crystal & space group & case & method & remark & electron affinity (EA) [eV] \\
\hline
LiFeAl2O6 & C2/m & (010) surface, 16.8 Å film & HISS & not the ground state & 4.92 \\
CoTeMoO$_6$ & - & neutral O vacancy (1-fold site) in a sheet, supercell of 36 atoms & HISS & not the ground state; doubtful & 4.41 \\
Tl2ReCl2Br4 & C2/m & (110) surface, 11.5 Å film & r2SCAN+rVV10 & not the ground state & 4.69 \\
SiGe & Pnnm & (010) surface, 11.8 Å film, hydrogen-capped & LDA & - & 3.42 \\
SrGe$_2$I$_6$ & C2/m & freestanding sheet, 1L nanosheet & LDA & - & 4.03 \\
Pb$_2$GeBr$_6$ & P$\bar{3}$1m & freestanding sheet, 4 layers thick & LDA & - & 4.39 \\
AsP$_3$ & - & Se-for-As substitution in a sheet, substituted fraction x = 1/12 & TASK & doubtful & 4.25 \\
WBaN$_3$ & C2/m & (010)-oriented surface, slab thickness = 7.7 Å & mBEEF & - & 1.85 \\
CuBSe2 & Pna21 & (010) surface, 7.3 Å film & N12-SX & - & 3.07 \\
MgC2 & - & (110) film, about 14 Å thick, with Ge for the outermost C & r2SCAN & - & 3.89 \\
Mg$_2$SrAs$_2$ & P$\bar{3}$m1 & (10$\bar{1}$1)-oriented surface, slab thickness = 16.9 Å & PBEsol & - & 2.51 \\
rutile MgF2 & P42/mnm & (110) surface, 16.4 Å film & AM05 & - & 2.74 \\
VMnCsCl$_6$ & P312 & (11$\bar{2}$0)-oriented surface, slab thickness = 6.3 Å & HSE06 & - & 4.41 \\
MnCO3(010) surface & P2/c & 14.3-Å-thick slab & r2SCAN+rVV10 & not the ground state & 2.92 \\
MgCdSe2 & Cm & (010) surface, 6.4 Å film & HSE06 & - & 3.48 \\
Li$_2$O & - & film, in (311) orientation,, around 14 angstroms thick, outermost lithium swapped out for copper & HSE06 & - & 1.02 \\
SnCuScS$_3$ & Cmc2$_1$ & (110)-oriented surface, slab thickness = 3.6 Å & HSE12 & - & 2.82 \\
NbK$_3$O$_2$S$_2$ & Fmm2 & (110)-oriented surface, slab thickness = 13.7 Å & r2SCAN & - & 2.14 \\
GaAl2As3 & P63mc & (10-10) surface, 3.5 Å film & HSEsol & - & 3.14 \\
La$_2$GeI$_2$ & P$\bar{3}$m1 & freestanding sheet, 3 layers thick & HISS & - & 4.53 \\
ordered AlP$_{0.5}$Sb$_{0.5}$ & I$\bar{4}$2d & (110)-oriented surface, slab thickness = 8.2 Å & HSE12 & - & 4.00 \\
Ba$_2$SbSnP & P2$_1$/m & (100)-oriented surface, slab thickness = 22.1 Å & N12-SX & - & 2.25 \\
GaAuS$_2$ & R$\bar{3}$m & (11$\bar{2}$0)-oriented surface, slab thickness = 5.4 Å & PBEsol & doubtful: the cell's symmetry or starting geometry may have kept it from a lower structure & 4.64 \\
K2CdGeO4 & I-4 & (100) surface, 11.8 Å film & LDA & - & 3.87 \\
lisiguangite (BiPtCuS$_3$) & - & (001)-oriented surface, slab thickness = 12.5 Å & r2SCAN+D3(BJ)-ATM+SOC & - & 4.32 \\
Ga$_2$Si$_2$O$_7$ & P2$_1$/c & (010)-oriented surface, slab thickness = 4.7 Å & BEEF-vdW & - & 5.21 \\
BaMgO2 & P4/nmm & (100) surface, 7.8 Å film & HISS & - & 0.95 \\
Zn$_2$Ag$_2$TeO$_6$ & C2/m & (010)-oriented surface, slab thickness = 4.6 Å & HSE06 & - & 3.47 \\
Mg2MnCl6 & - & S substituting for Cl (next to 1 Mg and 2 Mn) in a sheet, 1 in 18 & r2SCAN & doubtful & 6.21 \\
MgV2O2F8 & - & neutral F vacancy (site 2 of 3) in a sheet, 26-atom cell & r2SCAN+D3(BJ)-ATM & doubtful & 6.58 \\
ordered GeS$_{0.5}$Te$_{0.5}$ & Pmc2$_1$ & freestanding sheet, 1L nanosheet & rSCAN & doubtful & 3.44 \\
BiLaO$_4$ & C2/c & (001)-oriented surface, slab thickness = 8.3 Å & r2SCAN+D3(BJ)-ATM & - & 4.73 \\